Calculated properties

Calculations on ZnAl2S4 (Fd-3m) (start: r²SCAN) with G0W0 from r²SCAN yield a lowest direct Eg^QP (G0W0 from r2SCAN) of 4.00 eV and a G₀W₀/r²SCAN gap difference Eg(direct) − Eg(fundamental) of 0.03 eV.